First-principles data

Ac2GeTe7 [Cmm2], wavelength: 633, thickness: 10 / DFT (r2SCAN) / colour coordinate b* 6 / chroma C* 8 / solar absorptance of a flat surface 47 % / visible light transmission (VLT) at 10 nm film thickness 62 % / spectral width of the hyperbolic region 1.43 eV / difference in reflectivity between polarization directions at a wavelength of 633 nm 18 points
intermetallic SrCd4 [I4/mmm], wavelength: 300, thickness: 10 / DFT (PBEsol) / colour coordinate b* 9 / chroma C* 16 / solar absorptance of a flat surface 27 % / visible light transmission (VLT) at 10 nm film thickness 47 % / spectral width of the hyperbolic region 0.00 eV / difference in reflectivity between polarization directions at a wavelength of 300 nm 4 points